ωB97M-V/SMD//B3LYP-D4 with no outer waters gives aqueous-phase [Hg(OH)3]− (T-shaped, singlet) a lowest Hg–OH WBI of 0.08 and a largest Hg–hydroxide Wiberg bond order of 0.41.